| crystal | symmetry | system | method | remark | result | measured |
|---|---|---|---|---|---|---|
| CHf<sub>3</sub>N<sub>3</sub>Nb | Amm2, orthorhombic | - | r2SCAN | doubtful: two programs disagree under PBEsol | Poisson's ratio from the Hill-averaged bulk and shear moduli 0.238; longitudinal sound speed in the polycrystalline material 6.464 km/s | - |
| Co<sub>2</sub>RhTi | P4/mmm, tetragonal | - | r2SCAN | - | Poisson's ratio from the Hill-averaged bulk and shear moduli 0.280; longitudinal sound speed in the polycrystalline material 6.638 km/s; isotropic aggregate V<sub>S</sub> 3.669 km/s; elastic-constant Debye temperature T<sub>D</sub> 529.7 K | - |
| face-centered cubic Rh | - | - | PBEsol | doubtful | Poisson's ratio from the Hill-averaged bulk and shear moduli 0.255; longitudinal sound speed in the polycrystalline material 6.470 km/s | Poisson's ratio 0.26 (fcc), longitudinal speed of sound 6190 m/s |
| C<sub>6</sub>Mn<sub>23</sub> | Fm-3m, cubic | under 1.5 GPa pressure | PBEsol | doubtful | Poisson's ratio from the Hill-averaged bulk and shear moduli 0.269; longitudinal sound speed in the polycrystalline material 7.532 km/s; isotropic aggregate V<sub>S</sub> 4.234 km/s; elastic-constant Debye temperature T<sub>D</sub> 669.0 K | - |
| LuWF6 | Fm-3m | - | PBEsol | - | Poisson's ratio from the Hill-averaged bulk and shear moduli 0.382 | - |
| CrGeMnV | F-43m, cubic | - | PBEsol | doubtful | Poisson's ratio from the Hill-averaged bulk and shear moduli 0.315; longitudinal sound speed in the polycrystalline material 6.584 km/s; isotropic aggregate V<sub>S</sub> 3.419 km/s; elastic-constant Debye temperature T<sub>D</sub> 498.4 K | - |
| AgCu<sub>4</sub>Sc | F-43m, cubic | - | PBEsol | - | Poisson's ratio from the Hill-averaged bulk and shear moduli 0.339; longitudinal sound speed in the polycrystalline material 4.954 km/s; isotropic aggregate V<sub>S</sub> 2.446 km/s; elastic-constant Debye temperature T<sub>D</sub> 342.4 K | - |
| AlC<sub>4</sub>LiN<sub>4</sub> | P-43m, cubic | - | HSE06 | - | Poisson's ratio from the Hill-averaged bulk and shear moduli 0.430; longitudinal sound speed in the polycrystalline material 5.326 km/s; isotropic aggregate V<sub>S</sub> 1.870 km/s; elastic-constant Debye temperature T<sub>D</sub> 229.4 K | - |
| Ba<sub>2</sub>CaO<sub>6</sub>Se | Fm-3m, cubic | - | PBEsol | - | Poisson's ratio from the Hill-averaged bulk and shear moduli 0.255; longitudinal sound speed in the polycrystalline material 6.047 km/s; isotropic aggregate V<sub>S</sub> 3.468 km/s; elastic-constant Debye temperature T<sub>D</sub> 480.3 K | - |
| Ta | Pm-3n, cubic | - | PBEsol | - | Poisson's ratio from the Hill-averaged bulk and shear moduli 0.368; longitudinal sound speed in the polycrystalline material 4.157 km/s; isotropic aggregate V<sub>S</sub> 1.899 km/s; elastic-constant Debye temperature T<sub>D</sub> 242.6 K | Ta (Im-3m): Poisson's ratio 0.342 (fiber), transverse speed of sound 2.03 km/s; Ta (cubic, Im-3m): longitudinal speed of sound 4.158 km/s (0 K); Ta (phase not stated): Debye temperature 240 K (low-temperature limit, approximate) |
| InMo<sub>4</sub>Ti | F-43m, cubic | in the TiFe<sub>4</sub>In lattice | PBEsol | - | Poisson's ratio from the Hill-averaged bulk and shear moduli 0.370; longitudinal sound speed in the polycrystalline material 7.857 km/s; isotropic aggregate V<sub>S</sub> 3.573 km/s; elastic-constant Debye temperature T<sub>D</sub> 512.9 K | - |
| GeTi<sub>3</sub> | Pm-3n, cubic | - | PBEsol | - | Poisson's ratio from the Hill-averaged bulk and shear moduli 0.309; longitudinal sound speed in the polycrystalline material 6.080 km/s; isotropic aggregate V<sub>S</sub> 3.196 km/s; elastic-constant Debye temperature T<sub>D</sub> 426.9 K | - |
| Lu4NO3 | Pm-3m | on the lattice of Sc4NO3 | r2SCAN | - | Poisson's ratio from the Hill-averaged bulk and shear moduli 0.289; longitudinal sound speed in the polycrystalline material 6.213 km/s; isotropic aggregate V<sub>S</sub> 3.383 km/s; elastic-constant Debye temperature T<sub>D</sub> 504.4 K | - |
| Cd<sub>3</sub>GeTe<sub>4</sub> | Pm-3m, cubic | - | HSE06 | - | Poisson's ratio from the Hill-averaged bulk and shear moduli 0.294; longitudinal sound speed in the polycrystalline material 3.554 km/s; isotropic aggregate V<sub>S</sub> 1.921 km/s; elastic-constant Debye temperature T<sub>D</sub> 211.2 K | - |
| cubic KO<sub>3</sub>Ta | - | initialized in Pm-3m symmetry | PBEsol | - | Poisson's ratio from the Hill-averaged bulk and shear moduli 0.239; longitudinal sound speed in the polycrystalline material 7.325 km/s; isotropic aggregate V<sub>S</sub> 4.290 km/s; elastic-constant Debye temperature T<sub>D</sub> 607.0 K | Poisson's ratio 0.27, Debye temperature 594 K (cubic perovskite, from elastic constants) |
| B<sub>2</sub>Fe<sub>2</sub>Li | I4/mmm, tetragonal | - | r2SCAN | - | Poisson's ratio from the Hill-averaged bulk and shear moduli 0.346 | - |